Relaxed structures from a DFT study of the gas-phase protolysis Ta(CH3)3ClF + HF → Ta(CH3)3F2 + HCl

They can include metastable forms and fragments. Learned potentials proposed many of the starting structures.

A free molecule (3 C, 1 Cl, 1 F, 9 H and 1 Ta atoms, singlet), relaxed in ωB97X-D3(BJ):
15
pbc="F F F"
Ta -0.005 -0.006 0.007
C 2.021 0.23 0.656
H 2.283 1.302 0.676
H 2.701 -0.265 -0.059
H 2.173 -0.2 1.658
C -1.468 1.462 0.533
H -1.635 2.233 -0.232
H -2.421 0.946 0.748
H -1.138 1.948 1.47
C -0.579 -1.737 -1.112
H -1.39 -1.471 -1.813
H 0.275 -2.097 -1.713
H -0.923 -2.547 -0.45
Cl 0.524 1.097 -1.985
F -0.416 -0.895 1.616
